DFT-PBEsol predicts that anti-site disordering in FeSi2 (iron disilicide) (space group P4/mmm) (degree of long-range order 0.74 on a scale from 0 (random) to 1 (ordered), ferromagnetic initial guess) (remark: not fully relaxed) has an atomic RMSD from ideal lattice sites of 0.29 Å and a largest eigenvalue of the strain tensor relative to the volume-matched perfect crystal, in any cell, accurate to within 2 points of 2.8 %.
DFT-PBEsol predicts that randomly distributed substitutional Re on Ru sites in Ru (ruthenium metal) (space group P6_3/mmc) (25.0 for every 100 atomic sites of the perfect crystal) has an atomic RMSD from ideal lattice sites of 0.02 Å and a largest eigenvalue of the strain tensor relative to the volume-matched perfect crystal, in any cell, accurate to within 2 points of 0.2 %.
DFT-PBEsol predicts that randomly placed C atoms on Ni sites in Ni2Al3 (space group P-3m1) (6.0 per 100 lattice sites, or 15% of the Ni sites) (remark: many defects may have changed form on relaxing; a cell changed shape, which a film might not allow) has an atomic RMSD from ideal lattice sites of 0.29 Å and a largest eigenvalue of the strain tensor relative to the volume-matched perfect crystal, in any cell, accurate to within 2 points of 3.7 %.
DFT-PBEsol predicts that randomly distributed O interstitials in CoAl (cobalt aluminide) (space group Pm-3m) (2.8 per 100 host sites, ferromagnetic initial configuration) (remark: the interstitials may not be on their most stable site) has an atomic RMSD from ideal lattice sites of 0.11 Å, a largest eigenvalue of the strain tensor relative to the volume-matched perfect crystal, in any cell, accurate to within 2 points of 0.7 %, an average number of Al neighbors per interstitial atom of 3.6 and an average number of Co neighbors per interstitial atom of 2.